Calculated properties

Task: estimate the r2SCAN result for arsenopyrite-type cobalt diantimonide (no spin).
Answer: volume 20.1 Å³ per atom

Q: What does r²SCAN+rVV10 give for orthorhombic C2F5N2Sb in No. 63?
A: The volume is 15.8 Å³ per atom.

Task: estimate the r2SCAN result for orthorhombic P2SSeSi2Ta in No. 62.
Answer: shear modulus 24 GPa and Young's modulus 58 GPa

Q: What does HSE06 give for monoclinic CdNa2O4Si in No. 7?
A: The calculated band gap is 4.19 eV.

Q: What does r2SCAN give for the (102) surface of Be2BPN4 in I-42m?
A: The surface energy is 2.53 J/m².

Task: estimate the RPBE result for a chalcopyrite MgSb2Sn(110) slab (remark: on (110), C next to Sb, O to Mg).
Answer: barrier to splitting gaseous CO2 in RPBE 1.06 eV, barrier to splitting adsorbed CO2 in RPBE 1.15 eV and transition-state energy for splitting CO2 in RPBE 1.06 eV

Q: What does r²SCAN+U give for the (010) surface of KNiH9C2O10 in P-1?
A: The surface energy is 0.20 J/m².

Q: What does RPBE give for an orthorhombic Mg2NiSc(010) slab in No. 63 (slab: large)?
A: The adsorption energy of OH by RPBE is -1.45 eV, the adsorption energy of H2O by RPBE is -0.49 eV and the adsorption energy of OH less that of H2O by RPBE is -0.96 eV.

Q: What does r²SCAN+rVV10 give for PtRuSbTe3 in P21?
A: The magnetic moment is 0.00 μB per atom.

Task: estimate the r²SCAN+rVV10 result for Au in P-3.
Answer: density 18.69 g/cm³, cohesive energy 3.78 eV/atom and states at Fermi level 0.276 per eV per atom
In the lab, Au (Fm-3m) shows a cohesive energy of 368 kJ/mol (heat of sublimation). In the lab, Au (fcc, Fm-3m) shows a density of 19.32 g/cm³ (273 K).

Q: What does r2SCAN give for tetragonal FeLaOsSi2 in No. 119?
A: The formation energy is -0.61 eV per atom.

Q: What does r2SCAN give for a monoclinic Hf12O23(130) slab in No. 8?
A: The surface energy is 1.11 J/m².

Q: What does r2SCAN give for OsBeSi in Ama2?
A: The formation energy is -0.50 eV per atom.

Q: What does r2SCAN give for tetragonal NTa8Ti in No. 129?
A: The formation energy is -0.34 eV per atom.

Q: What does r2SCAN give for orthorhombic AgPt3Sn4 in No. 64?
A: The formation energy is -0.42 eV per atom.

Task: estimate the r2SCAN result for an orthorhombic Ba3OPb(121) slab in No. 74 (remark: on (121), N next to Ba, H to Ba and O).
Answer: barrier to splitting adsorbed NH3 in r2SCAN 0.13 eV and transition-state energy for splitting NH3 in r2SCAN -0.38 eV